DFT results

hexagonal InCu4Mn in P6_3mc / r²SCAN / distance between nearest copper atoms 2.42 Å / distance between the nearest copper and indium atoms 2.82 Å / distance between the nearest manganese and copper atoms 2.84 Å
cubic NiSr2O4 in Fd-3m / r2SCAN+U / distance between the nearest nickel and oxygen atoms 1.86 Å / distance between the nearest strontium and oxygen atoms 2.50 Å
tetragonal IrBa3O7 in P4/mbm / r²SCAN / distance between the nearest iridium and oxygen atoms 1.86 Å / distance between the nearest barium and oxygen atoms 2.67 Å
BiF3 in P-3c1 / r²SCAN / distance between the nearest bismuth and fluorine atoms 2.36 Å
orthorhombic SnZnP14 in Pnma / r²SCAN / distance between nearest phosphorus atoms 2.19 Å / distance between the nearest zinc and phosphorus atoms 2.42 Å / distance between the nearest tin and phosphorus atoms 2.68 Å
monoclinic FeSeO3F in P2_1/c / r2SCAN+U / distance between the nearest selenium and oxygen atoms 1.70 Å / distance between the nearest iron and oxygen atoms 1.95 Å / distance between the nearest iron and fluorine atoms 1.96 Å
orthorhombic Hg2MgS3 in Cmc2_1 / r2SCAN+rVV10 / distance between the nearest magnesium and sulfur atoms 2.44 Å / distance between the nearest mercury and sulfur atoms 2.55 Å
rhombohedral RhNiSr3O6 in R-3c / r2SCAN+U / distance between the nearest rhodium and oxygen atoms 2.00 Å / distance between the nearest nickel and oxygen atoms 2.17 Å / distance between the nearest strontium and oxygen atoms 2.48 Å
monoclinic PaTl2RbCl8 in P2/m / r2SCAN+rVV10 / distance between the nearest protactinium and chlorine atoms 2.53 Å / distance between the nearest thallium and chlorine atoms 2.89 Å / distance between the nearest rubidium and chlorine atoms 3.31 Å
rhombohedral Ca3GeI8 in R-3m / r2SCAN+rVV10 / distance between the nearest germanium and iodine atoms 3.03 Å / distance between the nearest calcium and iodine atoms 3.11 Å
Sb8Se9S3 in P-1 / r2SCAN+rVV10 / distance between the nearest antimony and sulfur atoms 2.46 Å / distance between the nearest antimony and selenium atoms 2.60 Å
orthorhombic perovskite RuCaO3 / r²SCAN / distance between the nearest ruthenium and oxygen atoms 1.99 Å / distance between the nearest calcium and oxygen atoms 2.29 Å
tetragonal ZnBeSi2P4 in I-4 / r²SCAN / distance between the nearest beryllium and phosphorus atoms 2.20 Å / distance between the nearest silicon and phosphorus atoms 2.25 Å / distance between the nearest zinc and phosphorus atoms 2.34 Å
TiCoB3 in Cmcm / r²SCAN / distance between nearest boron atoms 1.74 Å / distance between the nearest cobalt and boron atoms 2.00 Å / distance between the nearest titanium and boron atoms 2.34 Å
tetragonal ordered Hf0.2Zr0.8N in I4/m / r²SCAN / distance between the nearest hafnium and nitrogen atoms 2.25 Å / distance between the nearest zirconium and nitrogen atoms 2.28 Å
monoclinic ordered ZnSnAs1.5P0.5 in C2 / r2SCAN+rVV10 / distance between the nearest zinc and phosphorus atoms 2.36 Å / distance between the nearest zinc and arsenic atoms 2.45 Å / distance between the nearest tin and phosphorus atoms 2.54 Å
monoclinic ordered MnTe0.5Se1.5 in Pm / r2SCAN+rVV10 / distance between the nearest manganese and selenium atoms 2.48 Å / distance between the nearest manganese and tellurium atoms 2.69 Å
triclinic PbHI3 in P-1 / r2SCAN+rVV10 / distance between the nearest hydrogen and iodine atoms 1.67 Å / distance between the nearest lead and iodine atoms 3.12 Å
rhombohedral Ga2BaBr6 in R3 / r2SCAN+rVV10 / distance between the nearest gallium and bromine atoms 2.39 Å / distance between the nearest barium and bromine atoms 3.25 Å
monoclinic HgAg2GeSeS3 in Cm / r²SCAN / distance between the nearest germanium and sulfur atoms 2.23 Å / distance between the nearest germanium and selenium atoms 2.38 Å / distance between the nearest silver and sulfur atoms 2.51 Å / distance between the nearest mercury and sulfur atoms 2.62 Å
tetragonal ordered Ta1.5Nb0.5Se in P4mm / r2SCAN+rVV10 / distance between the nearest niobium and selenium atoms 2.65 Å / distance between the nearest tantalum and selenium atoms 2.67 Å / distance between nearest tantalum atoms 2.83 Å
α-V2Zn3O8 / r²SCAN / distance between the nearest vanadium and oxygen atoms 1.70 Å / distance between the nearest zinc and oxygen atoms 2.01 Å
orthorhombic SnPtRb6 in Amm2 / r²SCAN / distance between the nearest platinum and tin atoms 2.59 Å / distance between the nearest rubidium and platinum atoms 3.38 Å / distance between the nearest rubidium and tin atoms 3.78 Å / distance between nearest rubidium atoms 3.99 Å
Bi3SbO7 in P-1 / r²SCAN / distance between the nearest antimony and oxygen atoms 1.96 Å / distance between the nearest bismuth and oxygen atoms 2.13 Å